DFT results

Within PBEsol, a (0001)-oriented surface of hexagonal Na3Bi [P63/mmc, no. 194] (4.8 Å thin film) is found to have an electron affinity (EA) of 2.6 eV.

Within PBE, ordered MoAs0.5P0.5 [Pmn21, no. 31] is found to have a θD from elastic constants of 464.6 K.

Within MACE-MPA-0 (machine-learned potential), LaB2O4Br [P-1, no. 2] is found to have a B0 of 66 GPa.

Within PBE, TaSiC2 [P63mc, no. 186] is found to have a D(E) averaged from about 0.4 eV below to about 0.4 eV above EF of 0.335 states/eV per atom.

Within PET-OMat-S (machine-learned potential), a neutral C-on-N antisite in Fe8CN [Fm-3m] (40-atom cell, from the pure elements) is found to have a formation energy E_f of 0.9 eV.

Within r2SCAN+D3(BJ), a neutral hafnium-site vacancy in hafnium telluride (HfTe5) [Cmcm, no. 63] (cell size N_atoms = 36) is found to have an average nearest-neighbor outward relaxation at the defect site of -0.146 Å and a maximum host-atom displacement of 0.657 Å.

Within r2SCAN+D3(BJ), a 2D form of HfSeS [Cm, no. 8] (2L) is found to have an electron affinity (EA) of 5.0 eV.

A (110)-oriented surface of niobium iron cobalt silicide (NbFeCoSi) [F-43m, no. 216] (6.2 Å thin film) was studied in LDA, where its magnetic moment equals 0.0 μB per atom.